DFT results

compound & case & theory & remark & Fermi level relative to the valence band maximum at a hole density of 3×10¹³ cm⁻² [meV] & Fermi level relative to the valence band maximum at a hole density of 1×10¹³ cm⁻² [meV] & Fermi level relative to the valence band maximum at a hole density of 0.3×10¹³ cm⁻² [meV] & E_F relative to the CBM (n_s = 0.3×10¹³ cm⁻²) [meV] & E_F relative to the CBM (n_s = 1×10¹³ cm⁻²) [meV] & E_F relative to the CBM (n_s = 3×10¹³ cm⁻²) [meV] \\
\hline
3-layer WSe2 with AbA BcB CaC stacking & site order bottom to top, uppercase = anion, symmetric double-gate doping, T_el = 300 K, fixed ions & rev-vdW-DF2 with spin-orbit coupling & not checked against measurements; rough if the carriers fill a light pocket & -59 & -15 & 19 & -43 & -6 & 38 \\